Calculated properties

Formula  System  Method  Average lattice thermal conductivity at 300 K (BTE, r2SCAN) with the atomic mass of one element changed [W/(m K)]  Maximum directional κ$_L$ at 300 K from the r2SCAN phonon Boltzmann transport equation with one element's mass modified [W/(m K)]  Lattice thermal conductivity along the least conductive direction at 300 K (BTE, r2SCAN, one element's atomic mass modified) [W/(m K)]  Ratio of κ$_{ph}$ along the most conductive direction to that along the least conductive at 300 K with one element assigned a different mass (Boltzmann transport, r²SCAN meta-GGA)  Orientationally averaged lattice thermal conductivity κ$_l$ at 300 K with monoisotopic elements and mass substitution on one species (Peierls–Boltzmann equation, r2SCAN) [W/(m K)]  Average phonon linewidth-to-frequency ratio at 300 K from the r2SCAN Boltzmann transport equation with the mass of one element modified [%]
chalcopyrite zinc tin phosphide  temperature: 300, mass of: Zn, mass: 112.4  Boltzmann equation in r²SCAN+rVV10, with Zn's mass set to 112.4  31.34  32.35  30.83  1.05  34.95  0.34